Calculated properties

We ran DFT-r2SCAN on IrAl5 (#140) and found that its mean interband ε2 from 800 to 2500 nm is 25. When Hf2Ta2Ir (#139) is calculated with DFT-r2SCAN, the quadrupole coupling size (Ta) is 1492 MHz and the highest NQR line (Ta) is 320 MHz. When La2Ni4CuP3 (P-4m2) is calculated with DFT-r2SCAN, the electrons per atom (filled shells, La 5d) is 2.4, the electrons per atom (filled shells, La 4f) is 0.2, the band centre from the Fermi level (filled shells, La 4f) is -2.20 eV, the electrons per atom (filled shells, Ni 3d) is 8.9, the band centre from the Fermi level (filled shells, Ni 3d) is -2.04 eV and the electrons per atom (filled shells, Cu 3d) is 9.7. When Ti2OsPtSb2 (#122) is calculated with DFT-r2SCAN, the quadrupole coupling size (Sb) is 101 MHz and the highest NQR line (Sb) is 27.4 MHz.